DFT results

1. α-cristobalite SiO₂(101) with 4.9 single Si-OH groups per nm², reaction O-MoCl4* + H2O + H2O → O-MoCl3(OH)* + HCl + H2O (co-reactant's ligand exchange; following O-H* + MoCl5 → O-MoCl4* + HCl; the grafted Mo is bonded to one O of the surface), 1.63 nm² cell: r2SCAN+rVV10 d(Mo-O) of the new bond, product 1.87 Å